Within PBEsol (partly with r2SCAN force constants) + T-matrix and Boltzmann transport, rhenium replacing silicon in zinc-blende carborundum (charge state +1, 2 unpaired electrons, free-carrier scattering neglected, defect concentration 1 × 10²⁰ cm⁻³) (remark: the same calculation in r2SCAN missed its lab check on dopants that give free carriers; the defect's scattering is probably a little low; leaves out scattering by the defect's spin or reorientation) is found to have a ⟨τph-def⁻¹⟩ at 2 THz (IFC perturbation only) of 0.094 ns⁻¹, a ⟨τph-def⁻¹⟩ at 3 THz (IFC perturbation only) of 0.52 ns⁻¹, a ⟨τph-def⁻¹⟩ at 4 THz (IFC perturbation only) of 1.8 ns⁻¹, a ⟨τph-def⁻¹⟩ at 6 THz (IFC perturbation only) of 15 ns⁻¹, a ⟨τph-def⁻¹⟩ at 8 THz (IFC perturbation only) of 100 ns⁻¹ and a ⟨τph-def⁻¹⟩ at 12 THz (IFC perturbation only) of 49 ns⁻¹.